1. SrCl2F2 (C2/m): DFT-HSE06 theoretical electronic band gap 4.5 eV
2. ZnIr₃Y₃ (Cmcm, orthorhombic): DFT-r2SCAN bulk modulus B0 124 GPa
3. CoNiCa₂N₂ (Pmmm, orthorhombic): DFT-r2SCAN ratio of bulk modulus to shear modulus 1.90, vl 6.70 km/s, vt 3.72 km/s, average speed of sound 4.15 km/s, T_Debye 503 K, κph,min 1.3 W/m-K
4. AmCrLiF₆ (P2₁/c, monoclinic): r²SCAN+U volume per atom 13 Å3/atom